{"formula": "cubic potassium barium cobalt hydride KBaCoH₆", "sg": "F-43m", "case": "neutral vacant K site (Va_{K}), supercell of 36 atoms", "xc": "r²SCAN+rVV10", "calculated width of the largest electronic gap close to EF [eV]": 2.068, "calculated energy separation between the highest filled and lowest empty states [eV]": 0.000}
{"formula": "tetragonal barium copper bismuth arsenide BaCuBiAs", "sg": "P4/nmm", "case": "(100)-oriented surface, film 10.9 angstroms in thickness", "xc": "HSE06", "work function φ [eV]": 3.8}
{"formula": "monoclinic cobalt palladium arsenide CoPdAs₆", "sg": "C2/m", "case": "Ge replacing As (Ge_{As}) (site 3 of 4), 1 out of 24", "xc": "r²SCAN+rVV10", "density of states N(E) averaged over approximately EF ± 0.4 eV [states/eV per atom]": 0.344}
{"formula": "monoclinic platinum zinc silicide Pt₂ZnSi₂", "sg": "C2/m", "case": "(110)-oriented surface, film 4.1 angstroms in thickness", "xc": "N12", "density of states N(E) averaged over approximately EF ± 0.2 eV [states/eV per atom]": 0.483}